At the HSE level, rhombohedral barium hexafluoroplumbate(IV) (R-3m) shows a calculated band gap of 5.52 eV.

According to GGA-PBE, orthorhombic K2ZrS3 (Cmc21) has a calculated band gap of 1.90 eV.

According to HSE, K2CaSc2S5 (R3m) has a calculated band gap of 1.68 eV.

According to HSE, trigonal Y2CuTe3Cl (P3m1) has a calculated band gap of 1.10 eV.